DFT results

- reaction of [Au(NH3)(H2O)3]³⁺ with NH3 in water to yield [Au(NH3)2(H2O)2]³⁺ and H2O: PBE0-D3(BJ)/SMD//B3LYP-D4 with no outer waters (remark: the same calculation in ωB97M-V/SMD missed its lab check; the method's mean absolute error on like measurements is 8.8 log units) log10 of the binding constant at 25 °C 21.3
- gas-phase reaction Hf(CH3)2Cp2 + cyclo[OSiH2OSiH2OSiH2OSiH2] → Hf(OSiH2OSiH2OSiH2OSiH2CH3)(CH3)Cp2, second reactant: a molecular model of a siloxane ring of four Si; surface modeled: silica: ωB97M-V//ωB97X-D3(BJ) (remark: not checked against measurements) reaction enthalpy at 298 K -96.2 kJ/mol, Gibbs energy of reaction at 100 °C and 1 bar -28.4 kJ/mol, Gibbs energy of reaction at 200 °C and 1 bar -8.6 kJ/mol, Gibbs energy of reaction at 300 °C and 1 bar 11.2 kJ/mol, Gibbs energy of reaction at 400 °C and 1 bar 31.1 kJ/mol
- the reaction CH2C(CH)O* + O* → CH2C(C)O* + OH* on Ru(0001): rev-vdW-DF2 (remark: not checked against measurements) reaction energy (each species adsorbed separately) 0.46 eV
- t-Hf0.5Zr0.5O2 (101) slab in vacuum (P42/nmc, 6 cation layers), indexed on a 3.6 × 3.6 × 5.2 Å cell, Hf and Zr in alternate planes, bare, doped with 2 Y for Hf and 1 O vacancy per 45 Å² cell, dopants in the second cation layer: one-shot HSE06 on r²SCAN+rVV10 orbitals and geometries (remark: not checked against measurements) solution energy (taking up bixbyite Y2O3 and giving off monoclinic HfO2) -0.744 eV per Y
- clean RuAl(110) surface, C atom (bonded to 2 O and C, and to Ru of the surface) of intact adsorbed CF3COOH, at a coverage of 1.00/nm²: PBEsol ΔSCF on r²SCAN+rVV10 geometries (remark: its lab check passed, but had no case like this) core-level C 1s binding energy (from the Fermi level, calibrated to one measured line) 287.06 eV
- gaseous TaFCl3⁻, singlet, anion of: trichlorofluorotantalum: ωB97X-D3(BJ) zero-point energy 0.136 eV, lowest harmonic wavenumber 32 cm-1, highest harmonic wavenumber 614 cm-1
- zinc-blende AlAs (F-43m), Al on As's site, in its lowest form at each charge: HSE06 (remark: not checked against measurements) transition level above valence band (0/-1) 1.16 eV, pressure coefficient of the transition level's height above the valence band (0/-1) 2 meV/GPa, pressure coefficient of the transition level's depth below the conduction band (0/-1) -23 meV/GPa
- Br adatom on Hf/N-terminated HfN(100): detailed balance with unit sticking on rev-vdW-DF2 (remark: this method missed its lab check on binding energies; the program warned about an electronic state) log10 of the desorption rate constant in s⁻¹ (200 °C) -31.1, log10 of the desorption rate constant in s⁻¹ (300 °C) -23.3, log10 of the desorption rate constant in s⁻¹ (400 °C) -17.8
- isolated neutral Cu–Ru atom pair, lowest-energy electronic state found: scalar-relativistic r²SCAN highest occupied orbital energy (1.3 Å apart) -4.09 eV, highest occupied orbital energy (1.4 Å apart) -4.16 eV, highest occupied orbital energy (1.5 Å apart) -4.18 eV, highest occupied orbital energy (1.6 Å apart) -3.97 eV, highest occupied orbital energy (1.8 Å apart) -3.96 eV, highest occupied orbital energy (2 Å apart) -4.00 eV
- pyridine adsorbed on bare bixbyite In2O3(111), associative (non-dissociative) adsorption at 0.56 nm⁻²: r²SCAN+rVV10 adsorption energy (negative if bound) -1.40 eV
- one added water molecule (whole or as two hydroxyls) in amorphous In-Ga oxide (In:Ga = 2:1), at a site beside a void where it rests at charge 0 as two hydroxyls, with O bonded to Ga at 2.00 Å, In at 2.18 Å, In at 2.24 Å, and O bonded to In at 2.27 Å, In at 2.27 Å, In at 2.39 Å: HSE06 (remark: a learned potential made the glass; not checked against measurements, and a related check on crystals missed; one site in one model) energy as two hydroxyls less that as the whole molecule -1.07 eV
- surface decomposition of CH2CH* to CH2C* + H* on the Si termination of Mo5Si3(110): r²SCAN+rVV10//rev-vdW-DF2 (remark: not checked against measurements) reaction energy (each species adsorbed separately) -0.33 eV
- tetragonal ZrO2 (P42/nmc) with Si on 6.25% of cation sites in a layer-by-layer filling of adjacent cation planes normal to the polar phase's b axis, Zr30Si2O64 supercell, zero stress: PBEsol (remark: the same calculation in r2SCAN+rVV10 missed its lab check) energy relative to the polar Pca21 phase -78.4 meV per formula unit
- TaRuP (Pnma), r2SCAN structure, axes b < a < c: PBEsol + Boltzmann transport with a constant relaxation time (remark: the same calculation in r2SCAN missed its lab check on Hall coefficients for a constant mean free path; a component's sign depends on the scattering that is assumed; so anisotropic that a polycrystal's value can lie far from the mean) ordinary weak-field Hall coefficient at 295 K (negative if electron-like) (field along a) 0.049 ×10⁻¹⁰ m³/C, ordinary weak-field Hall coefficient at 295 K (negative if electron-like) (field along b) -9.93 ×10⁻¹⁰ m³/C, ordinary weak-field Hall coefficient at 295 K (negative if electron-like) (field along c) -13.5 ×10⁻¹⁰ m³/C, ordinary weak-field Hall coefficient at 295 K (negative if electron-like) (averaged over directions) -7.80 ×10⁻¹⁰ m³/C
- sandwich of non-crystalline HfO2 between TiN(001) slabs (oxygen content raised by 5.2 atoms per nm²), O atom (bonded to 1 Ti at 1.80 Å and 2 Hf at 2.10 to 2.50 Å; 2.8 Å from the defect's centre; 1.9 Å into the amorphous HfO2 from the electrode's outer plane) at O on N's site (in the electrode's outer plane) in a stack: r²SCAN ΔSCF (remark: atoms' shifts narrowly missed their lab check; one small model of the interface; the stack has a lower, rebuilt form) core-level O 1s binding-energy shift (relative to the same atom without the defect) 0.04 eV
- cubic W (#229), under equibiaxial tensile strain in the (111) plane, relaxed along the normal: r2SCAN mean in-plane true stress (at 0.8% biaxial strain) 4.52 GPa, mean in-plane true stress (at 2% biaxial strain) 10.9 GPa, mean in-plane true stress (at 4% biaxial strain) 20.6 GPa, mean in-plane true stress (at 6% biaxial strain) 29.3 GPa, mean in-plane true stress (at 8% biaxial strain) 36.5 GPa, mean in-plane true stress (at 10% biaxial strain) 42.2 GPa